DFT results

Task: estimate the RPBE result for the (130) surface of V3GeN (space group Cmcm).
Answer: dissociative adsorption barrier of gas-phase N2 (RPBE) 0.97 eV, E_TS for N2 dissociation in RPBE 0.97 eV, non-dissociative N2 adsorption energy with the RPBE functional -0.28 eV and final-state energy E_FS for N2 dissociation (adjacent fragments, RPBE) -0.87 eV

Q: What does RPBE give for a (111)-oriented surface of tetragonal TaCo2Ni (space group P4/mmm, #123)?
A: The dissociative adsorption barrier of gas-phase N2 (RPBE) is 0.81 eV, the DFT-RPBE N2 dissociation barrier relative to the adsorbed molecule is 1.23 eV, the E_TS for N2 dissociation in RPBE is 0.81 eV, the non-dissociative N2 adsorption energy with the RPBE functional is -0.42 eV and the final-state energy E_FS for N2 dissociation (adjacent fragments, RPBE) is 0.34 eV.

Task: estimate the RPBE result for the (103) surface of ThNi2Si2 (space group I4/mmm) (remark: on (103), nearest to Si and Th).
Answer: dissociative adsorption barrier of gas-phase N2 (RPBE) 0.51 eV

Task: estimate the RPBE result for a (111)-oriented surface of orthorhombic SrRh2B2 (space group Fddd, #70) (remark: on (111), nearest to B).
Answer: dissociative adsorption barrier of gas-phase N2 (RPBE) 1.67 eV, DFT-RPBE N2 dissociation barrier relative to the adsorbed molecule 1.79 eV, E_TS for N2 dissociation in RPBE 1.67 eV and final-state energy E_FS for N2 dissociation (adjacent fragments, RPBE) -0.66 eV

Task: estimate the RPBE result for a (103)-oriented surface of tetragonal LaNi2P2 (space group I4/mmm, #139).
Answer: dissociative adsorption barrier of gas-phase N2 (RPBE) 2.65 eV, DFT-RPBE N2 dissociation barrier relative to the adsorbed molecule 2.75 eV, E_TS for N2 dissociation in RPBE 2.65 eV, non-dissociative N2 adsorption energy with the RPBE functional -0.10 eV and final-state energy E_FS for N2 dissociation (adjacent fragments, RPBE) 0.94 eV

Task: estimate the RPBE result for the (010) surface of La2Rh2Pb (space group Cmmm) (remark: on the La side of (010), nearest to Rh).
Answer: dissociative adsorption barrier of gas-phase N2 (RPBE) 1.59 eV